Q: What does DFT-PBEsol give for a (110) film of TiMo2 (about 11 Å thick, with Al for the outermost Ti)?
A: The DOS within ~0.2 eV of EF is 0.903 states/eV per atom.

Task: estimate the r2SCAN+D3(BJ)-ATM result for a sheet of TaSn₂TiS₈ (#10) (1-layer) (remark: doubtful).
Answer: DOS within ~0.2 eV of EF 0.169 states/eV per atom

Task: estimate the DFT-PBEsol result for RhIrBaSi₂ (#119).
Answer: DOS within ~0.2 eV of EF 0.266 states/eV per atom

Q: What does DFT-HSE06 give for the (100) surface of Zn₃Au₂ (#43) (9.2 Å thick film)?
A: The DOS within ~0.2 eV of EF is 0.265 states/eV per atom.

Task: estimate the DFT-HSE06 result for ZrScMg (#107).
Answer: DOS within ~0.2 eV of EF 0.449 states/eV per atom and Fermi velocity averaged over the Fermi surface 4.238 10⁵ m/s

Task: estimate the DFT-HSE06 result for the (101) surface of Ca2Rh (I4/mcm) (9.2 Å film).
Answer: DOS within ~0.2 eV of EF 0.508 states/eV per atom

Q: What does HISS give for a (110) film of PtRu₃GeSi₃ (≈11 Å thick, Si → Ga substitution at the outermost Si sites)?
A: The DOS within ~0.2 eV of EF is 0.240 states/eV per atom.

Task: estimate the DFT-PBEsol result for a (111) film of Ni₆Pd₂N (≈8-Å-thick layer with the outermost Ni substituted by Co, indices in the ordered crystal's lattice basis).
Answer: DOS within ~0.2 eV of EF 1.499 states/eV per atom, spin polarization ratio near the Fermi energy -47.47 % and highest spin moment of any atom 1.610 Bohr magnetons

Task: estimate the DFT-HSE06 result for the (100) surface of Ag₂Ca₃ (#127) (16.0 Å thick film) (remark: doubtful).
Answer: DOS within ~0.2 eV of EF 0.573 states/eV per atom

Task: estimate the vdW-DF2 result for the (10-10) surface of MoFe₂ (#194) (12.0 Å thick film).
Answer: DOS within ~0.2 eV of EF 1.405 states/eV per atom, spin polarization ratio near the Fermi energy -1.30 % and highest spin moment of any atom 2.225 Bohr magnetons

Task: estimate the r2SCAN+SOC result for Sc5Au4In (P4/mmm).
Answer: DOS within ~0.2 eV of EF 0.658 states/eV per atom

Q: What does DFT-r2SCAN give for the (110) surface of Ba2MgAu (P4/mmm) (11.4 Å film)?
A: The DOS within ~0.2 eV of EF is 0.970 states/eV per atom.

Task: estimate the DFT-PBEsol result for a (100) film of PdNbHf (≈8-Å-thick layer with the outermost Pd substituted by Ag, indices in the ordered crystal's lattice basis).
Answer: DOS within ~0.2 eV of EF 0.893 states/eV per atom

Task: estimate the DFT-r2SCAN result for a (10-10) film of Ru₅W (~8 Å slab cut parallel to {11-20} of the hexagonal parent structure, with Ir occupying the outermost Ru sites).
Answer: DOS within ~0.2 eV of EF 1.012 states/eV per atom

Q: What does DFT (LDA) give for the (001) surface of NiCu (C2/m) (3.8 Å film)?
A: The DOS within ~0.2 eV of EF is 1.869 states/eV per atom, the spin polarization ratio near the Fermi energy is -46.02 % and the highest spin moment of any atom is 0.223 Bohr magnetons.

Task: estimate the DFT-r2SCAN result for the (100) surface of VTiAs (#129) (8.9 Å thick film).
Answer: DOS within ~0.2 eV of EF 0.719 states/eV per atom

Q: What does DFT-HSE06 give for the (10-10) surface of BiCs₂F₆ (#164) (16.8 Å thick film) (remark: doubtful: the average over energy may be far from the value at the Fermi level itself, and can even change the other way)?
A: The DOS within ~0.2 eV of EF is 0.529 states/eV per atom.

Task: estimate the r2SCAN+SOC result for SnLaMg (#139).
Answer: DOS within ~0.2 eV of EF 0.464 states/eV per atom

Q: What does DFT-PBEsol give for the (110) surface of Ir₂HfMg (#225) (11.2 Å thick film) (remark: doubtful)?
A: The DOS within ~0.2 eV of EF is 0.502 states/eV per atom.

Task: estimate the DFT-PBEsol result for Cu₅AgNi₂ (#25).
Answer: DOS within ~0.2 eV of EF 0.514 states/eV per atom, VRH shear modulus G 58.58 GPa, VRH Young's modulus 157.9 GPa, isotropic Poisson ratio (VRH) 0.348, polycrystalline P-wave velocity 5.112 km/s and vt (polycrystal) 2.469 km/s

Q: What does DFT (LDA) give for the (100) surface of Cu₂YSi₂ (#139) (7.9 Å thick film)?
A: The DOS within ~0.2 eV of EF is 0.469 states/eV per atom.

Task: estimate the HISS result for the (110) surface of Ru₂TiSi (#225) (6.3 Å thick film).
Answer: DOS within ~0.2 eV of EF 0.296 states/eV per atom

Q: What does DFT (LDA) give for the (100) surface of AlIr₂ZrCa (#119) (6.3 Å thick film) (remark: doubtful)?
A: The DOS within ~0.2 eV of EF is 0.562 states/eV per atom.

Task: estimate the DFT-PBEsol result for the (001) surface of Al₄RhY₂Ge₂ (#139) (9.8 Å thick film).
Answer: DOS within ~0.2 eV of EF 0.614 states/eV per atom